First-principles data

According to r²SCAN+rVV10, Si2Cl6(ads) on clean Ru(0001) (adsorbed without dissociation, 0.99/nm²) (remark: at best metastable, as a reacted form is lower in r2SCAN+rVV10) has a deformation energy of the surface of 0.07 eV, a deformation energy of the adsorbate of 0.15 eV, an interaction energy of the deformed adsorbate and surface of -1.13 eV and a nonlocal dispersion term of the adsorption energy of -0.79 eV.
At the r²SCAN+rVV10 level, HCl(ads) on Si0.5Ge0.5(100)-(2×1)-H, with two H per dimer, one on each atom (adsorbed without dissociation, 0.82/nm²) (remark: one random arrangement of the alloy) shows a deformation energy of the surface of 0.01 eV, a deformation energy of the adsorbate of 0.00 eV, an interaction energy of the deformed adsorbate and surface of -0.21 eV, a nonlocal dispersion term of the adsorption energy of -0.12 eV, a zero-point energy change on adsorption of 0.03 eV and a highest harmonic wavenumber of the adsorbate of 2778 cm-1.
According to r²SCAN+rVV10, BEt3 adsorbed on bare Cu(111) (coverage 1.14 per nm², intact) has a deformation energy of the surface of 0.00 eV, a deformation energy of the adsorbate of 0.01 eV, an interaction energy of the deformed adsorbate and surface of -0.85 eV and a nonlocal dispersion term of the adsorption energy of -0.59 eV.
At the r²SCAN+rVV10 level, HNEtMe adsorbed on bare cubic TaN(100), distorted (coverage 0.65 per nm², intact) (remark: the thin slab distorts; the surface is metastable, as it has a lower form) shows a deformation energy of the surface of 0.13 eV, a deformation energy of the adsorbate of 0.13 eV, an interaction energy of the deformed adsorbate and surface of -1.86 eV and a nonlocal dispersion term of the adsorption energy of -0.47 eV.
At the r²SCAN+rVV10 level, SiMe2(NMe2)2 adsorbed on bare rutile TiO2(110) (coverage 0.87 per nm², intact) shows a deformation energy of the surface of 0.71 eV, a deformation energy of the adsorbate of 0.90 eV, an interaction energy of the deformed adsorbate and surface of -3.03 eV and a nonlocal dispersion term of the adsorption energy of -0.84 eV.
According to r²SCAN+rVV10, acetylacetone (enol) adsorbed on TiN(111), with a full layer of NH in the places of the next N (adsorbed without dissociation, 1.08/nm²) (remark: an idealized termination) has a deformation energy of the surface of 0.05 eV, a deformation energy of the adsorbate of 0.01 eV, an interaction energy of the deformed adsorbate and surface of -0.67 eV and a nonlocal dispersion term of the adsorption energy of -0.43 eV.
According to r²SCAN+rVV10, SiMe3Cl adsorbed on hydroxylated bixbyite Y2O3(111), with 3.1 bridging OH per nm² (adsorbed without dissociation, 0.52/nm²) (remark: at best metastable, as a reacted form is lower in r2SCAN+rVV10) has a deformation energy of the surface of 0.04 eV, a deformation energy of the adsorbate of 0.05 eV, an interaction energy of the deformed adsorbate and surface of -0.84 eV and a nonlocal dispersion term of the adsorption energy of -0.35 eV.
According to r²SCAN+rVV10, atomic O adsorbed on α-cristobalite SiO2(101) with 4.9 Si-CH3 per nm² (coverage 0.61 per nm²) (remark: at best metastable, as a reacted form is lower in r2SCAN+rVV10) has a deformation energy of the surface of 0.02 eV, an interaction energy of the deformed adsorbate and surface of -0.23 eV, a nonlocal dispersion term of the adsorption energy of -0.09 eV, a zero-point energy change on adsorption of 0.02 eV and a highest harmonic wavenumber of the adsorbate of 115 cm-1.
At the r²SCAN+rVV10 level, C2H6 adsorbed on clean Si(100)-(2×2), primitive cell, buckled dimers (adsorbed without dissociation, 0.85/nm²) shows a deformation energy of the surface of 0.00 eV, a deformation energy of the adsorbate of 0.00 eV, an interaction energy of the deformed adsorbate and surface of -0.27 eV and a nonlocal dispersion term of the adsorption energy of -0.17 eV.
At the r²SCAN+rVV10 level, XeF2 on 4H-SiC(0001) terminated by one H atom per surface Si atom (adsorbed without dissociation, 1.02/nm²) (remark: at best metastable, as a reacted form is lower in r2SCAN+rVV10) shows a deformation energy of the surface of 0.00 eV, a deformation energy of the adsorbate of 0.00 eV, an interaction energy of the deformed adsorbate and surface of -0.20 eV, a nonlocal dispersion term of the adsorption energy of -0.15 eV, a zero-point energy change on adsorption of 0.01 eV and a highest harmonic wavenumber of the adsorbate of 540 cm-1.
At the r²SCAN+rVV10 level, adsorbed Mo(CO)6 on hydroxylated hexagonal-phase La2O3(0001) with a hydroxyl density of 10.0 OH nm⁻² (adsorbed without dissociation, 0.83/nm²) (remark: one of several forms of this termination; the surface is metastable, as it has a lower form; a bond of the surface opens) shows a deformation energy of the surface of 2.79 eV, a deformation energy of the adsorbate of 2.20 eV, an interaction energy of the deformed adsorbate and surface of -6.32 eV and a nonlocal dispersion term of the adsorption energy of -0.58 eV.
According to r²SCAN+rVV10, (3-dimethylaminopropyl)dimethylindium adsorbed on bare β-Ga2O3(010) (adsorbed without dissociation, 0.73/nm²) (remark: partly dissociated, with a bond stretched by over 18%; the surface is metastable, as it has a lower form; at best metastable, as a reacted form is lower in r2SCAN+rVV10) has a deformation energy of the surface of 1.33 eV, a deformation energy of the adsorbate of 3.51 eV, an interaction energy of the deformed adsorbate and surface of -8.15 eV and a nonlocal dispersion term of the adsorption energy of -0.73 eV.
At the r²SCAN+rVV10 level, MgCp2 adsorbed on AlN(0001), with NH2 on three in four of the top Al atoms and NH3 on the rest (coverage 1.00 per nm², intact) (remark: the slab has an unscreened polarization field) shows a deformation energy of the surface of 0.00 eV, a deformation energy of the adsorbate of 0.01 eV, an interaction energy of the deformed adsorbate and surface of -0.51 eV and a nonlocal dispersion term of the adsorption energy of -0.37 eV.
According to r²SCAN+rVV10, EtOH adsorbed on amorphous HfO2 with 6.7 OH per nm² (coverage 0.84 per nm², intact) (remark: one small patch, and a learned potential made the glass) has a deformation energy of the surface of 0.17 eV, a deformation energy of the adsorbate of 0.03 eV, an interaction energy of the deformed adsorbate and surface of -1.33 eV and a nonlocal dispersion term of the adsorption energy of -0.35 eV.
At the r²SCAN+rVV10 level, NF3 adsorbed on Ir(111), with a quarter layer of O in fcc hollows (2×2) (coverage 0.98 per nm², intact) (remark: at best metastable, as a reacted form is lower in r2SCAN+rVV10) shows a deformation energy of the surface of 0.17 eV, a deformation energy of the adsorbate of 0.00 eV, an interaction energy of the deformed adsorbate and surface of -0.82 eV, a nonlocal dispersion term of the adsorption energy of -0.33 eV, a zero-point energy change on adsorption of 0.02 eV and a highest harmonic wavenumber of the adsorbate of 811 cm-1.
According to r²SCAN+rVV10, 1,2,4-triazole adsorbed on β-Si3N4(0001) with 6.0 NH2 and 6.0 NH per nm² (adsorbed without dissociation, 0.67/nm²) has a deformation energy of the surface of 0.14 eV, a deformation energy of the adsorbate of 0.05 eV, an interaction energy of the deformed adsorbate and surface of -0.89 eV and a nonlocal dispersion term of the adsorption energy of -0.22 eV.
According to r²SCAN+rVV10, TiCl4 adsorbed on bare Ta(110) (coverage 0.81 per nm², intact) has a deformation energy of the surface of 0.30 eV, a deformation energy of the adsorbate of 3.83 eV, an interaction energy of the deformed adsorbate and surface of -8.88 eV, a nonlocal dispersion term of the adsorption energy of -0.83 eV, a zero-point energy change on adsorption of 0.02 eV and a highest harmonic wavenumber of the adsorbate of 290 cm-1.
According to r²SCAN+rVV10, AlMe3 adsorbed on fluorinated wurtzite ZnO(0001), with 5.6 bridging F per nm² (coverage 0.92 per nm², intact) (remark: the slab has an unscreened polarization field; at best metastable, as a reacted form is lower in r2SCAN+rVV10; a bond of the surface opens) has a deformation energy of the surface of 1.01 eV, a deformation energy of the adsorbate of 1.28 eV, an interaction energy of the deformed adsorbate and surface of -4.32 eV and a nonlocal dispersion term of the adsorption energy of -0.41 eV.
At the r²SCAN+rVV10 level, PH3 adsorbed on bare monoclinic ZrO2(-111) (coverage 0.75 per nm², intact) shows a deformation energy of the surface of 0.07 eV, a deformation energy of the adsorbate of 0.05 eV, an interaction energy of the deformed adsorbate and surface of -0.82 eV, a nonlocal dispersion term of the adsorption energy of -0.17 eV, a zero-point energy change on adsorption of 0.07 eV and a highest harmonic wavenumber of the adsorbate of 2463 cm-1.
At the r²SCAN+rVV10 level, C2H2 adsorbed on fluorinated α-Al2O3(0001), with 15.3 bridging F per nm² (coverage 0.73 per nm², intact) shows a deformation energy of the surface of 0.00 eV, a deformation energy of the adsorbate of 0.00 eV, an interaction energy of the deformed adsorbate and surface of -0.15 eV, a nonlocal dispersion term of the adsorption energy of -0.10 eV, a zero-point energy change on adsorption of 0.01 eV and a highest harmonic wavenumber of the adsorbate of 3511 cm-1.
At the r²SCAN+rVV10 level, acetone adsorbed on bare α-MoO3(010) (adsorbed without dissociation, 0.77/nm²) shows a deformation energy of the surface of 0.09 eV, a deformation energy of the adsorbate of 0.02 eV, an interaction energy of the deformed adsorbate and surface of -0.67 eV and a nonlocal dispersion term of the adsorption energy of -0.27 eV.
According to r²SCAN+rVV10, the H2O molecule adsorbed on the bare (001) facet of W2N in the tetragonal β-Mo2N structure (adsorbed without dissociation, 0.68/nm²) (remark: the surface is metastable, as it has a lower form) has a deformation energy of the surface of 0.06 eV, a deformation energy of the adsorbate of 0.01 eV, an interaction energy of the deformed adsorbate and surface of -1.12 eV, a nonlocal dispersion term of the adsorption energy of -0.16 eV, a zero-point energy change on adsorption of 0.09 eV and a highest harmonic wavenumber of the adsorbate of 3737 cm-1.
At the r²SCAN+rVV10 level, Cl* on clean Al(111) (coverage of 0.91 nm⁻²) shows a deformation energy of the surface of 0.15 eV, an interaction energy of the deformed adsorbate and surface of -3.77 eV, a nonlocal dispersion term of the adsorption energy of -0.09 eV, a zero-point energy change on adsorption of 0.02 eV and a highest harmonic wavenumber of the adsorbate of 417 cm-1.
At the r²SCAN+rVV10 level, HCl on the bare surface of amorphous InGaZnO4 (adsorbed without dissociation, 0.86/nm²) (remark: one small patch, and a learned potential made the glass; at best metastable, as a reacted form is lower in r2SCAN+rVV10) shows a deformation energy of the surface of 0.10 eV, a deformation energy of the adsorbate of 0.16 eV, an interaction energy of the deformed adsorbate and surface of -0.79 eV, a nonlocal dispersion term of the adsorption energy of -0.11 eV, a zero-point energy change on adsorption of 0.03 eV and a highest harmonic wavenumber of the adsorbate of 1584 cm-1.